DFT results

We ran GFN1-xTB (tight binding) on wurtzite SiC (starting prototype: wurtzite) and found that its ΔE relative to P3m1 is 22.90 meV atom⁻¹.

When rhombohedral CoZnO2 (space group R-3m) (R-3m before relaxation) is calculated with LDA (remark: doubtful: it includes the strain energy of another functional's geometry), the ΔE relative to P3m1 is 74.48 meV atom⁻¹.

We ran PET-OMat-S (machine-learned potential) on 2H-ZnS and found that its ΔE relative to P3m1 is 1.96 meV atom⁻¹.

We ran MACE-MPA-0 (machine-learned potential) on CuGaO2 (space group Pna21) (remark: doubtful: it includes the strain energy of another functional's geometry) and found that its ΔE relative to P3m1 is -166.6 meV atom⁻¹.

When perovskite LaScO3 is calculated with GGA-PBEsol, the ΔE relative to P3m1 is -202.8 meV atom⁻¹.

We ran MACE-MPA-0 (machine-learned potential) on hexagonal NaNbO2 (space group P6_3/mmc) and found that its ΔE relative to P3m1 is -426.5 meV atom⁻¹.

When hexagonal SiGe (space group P6_3/mmc) is calculated with PET-OMat-S (machine-learned potential), the ΔE relative to P3m1 is 365.5 meV atom⁻¹.

When delafossite CuAlO2 (space group R-3m) is calculated with SevenNet-0 (machine-learned potential), the ΔE relative to P3m1 is -445.8 meV atom⁻¹.